Simulation summary

Q: What does r2SCAN meta-GGA give for MgO₆P₃Rb (R3)?
A: The mean atomic volume is 16.2 Å³/atom.

Task: estimate the TASK result for ZnO (Pm-3n).
Answer: computed band gap 2.54 eV
As measured, ZnO (P63mc) has a band gap of 3.2 eV (300 K).

Q: What does HSE06 hybrid DFT give for In2Al2NAs3 (P3m1)?
A: The lowest zone-center optical phonon frequency (negative if imaginary) is 45.04 1/cm.

Q: What does DFT-LDA give for VPd (Pmma)?
A: The computed band gap is 0.00 eV.